Computed values

formula	space group	system	method	remark	total-energy difference E − E_Pnma [meV per atom]
CoP (cobalt monophosphide)	P6̄m2	-	PET-OMat-S (machine-learned potential)	-	257.2
PbF₂ (lead(II) fluoride)	P4₂/mnm	-	DFT-PBE	doubtful: it includes the strain energy of another functional's geometry	20.92
BiF₃ (bismuth fluoride)	Fm3̄m	initial space group: Fm-3m	SevenNet-0+D3(BJ) (machine-learned potential)	-	230.2
HgO (mercury(II) oxide)	P3₂21	-	PBE+D4	-	1.08
SrZrO₃ (SZO)	P4/mbm	-	rigid-ion Morse (force field)	-	6.22
ThSi (thorium monosilicide)	P6₃/mmc	starting prototype: NiAs	MACE-MPA-0 (machine-learned potential)	-	383.2
post-perovskite sodium magnesium fluoride	-	unrelaxed symmetry: Cmcm	r²SCAN+rVV10	-	26.35
Fe2P-type barium chloride	-	-	RPBE+D3	doubtful: it includes the strain energy of another functional's geometry	5.60
PtSi	Pm-3m	-	PET-OMAD-S (machine-learned potential)	-	435.9
GeS	Fm-3m	-	MACE-MPA-0 (machine-learned potential)	doubtful: it includes the strain energy of another functional's geometry	63.30
TiSi	Cmmm	started as Amm2	PET-OMat-S (machine-learned potential)	-	232.1
gamma-HAlO₂	Cmc2₁	-	revPBE	doubtful: it includes the strain energy of another functional's geometry	-15.84
CaF₂ (calcium fluoride)	P4/mmm	-	PET-MAD-S 1.6+D3(BJ) (machine-learned potential)	-	224.6
anatase-type zirconium dioxide	-	-	DFT-PBEsol	doubtful: it includes the strain energy of another functional's geometry	-157.0
SnS	F-43m	-	PET-MAD-S 1.6 (machine-learned potential)	-	384.9
corundum-type titanium sesquioxide	-	-	DFT-PBEsol	doubtful: it includes the strain energy of another functional's geometry	17.45
LiFePO4	Fdd2	-	PET-OMat-S (machine-learned potential)	-	48.29
YVO₃	P6₃/mmc	-	PET-OMat-S (machine-learned potential)	-	89.21
B20 nickel monosilicide	P2₁3	-	DFT-r2SCAN	doubtful: it includes the strain energy of another functional's geometry	99.73
KNO₃ (potassium nitrate)	Pmmn	starting from the P21/m structure	DFT-PBE	-	22.94
CsPbBr₃ (cesium lead tribromide)	I4/mcm	-	DFT-r2SCAN	-	5.10
LiMnPO₄ (LMP)	I4̄	-	MACE-MPA-0 (machine-learned potential)	-	14.99
PdGe (palladium monogermanide)	P6₃/mmc	initialized in the wurtzite phase	PET-OMat-S (machine-learned potential)	-	313.5
fluorite titania	-	-	PBE+U	doubtful: it includes the strain energy of another functional's geometry	127.3
zinc-blende manganese arsenide	-	-	PET-OMat-S (machine-learned potential)	-	445.8
BaI₂ (barium iodide)	P3̄m1	-	DFT-r2SCAN	doubtful: it includes the strain energy of another functional's geometry	63.83
rock-salt tin monoselenide	Fm3̄m	-	DFT (LDA)	doubtful: it includes the strain energy of another functional's geometry	-4.94
Mg₂SiO₄ (magnesium orthosilicate)	P3̄m1	starting from the P3̄m1 structure	rigid-ion Morse (force field)	-	65.60
RuAs	P63/mmc	-	AM05	doubtful: it includes the strain energy of another functional's geometry	159.5
VO₂ (vanadium dioxide)	I4₁/amd	-	MACE-MPA-0 (machine-learned potential)	-	-10.05
hexagonal barium hydride	-	-	PBE+D3	doubtful: it includes the strain energy of another functional's geometry	23.42
SrHfO3	P4/mbm	-	WC	doubtful: it includes the strain energy of another functional's geometry	15.27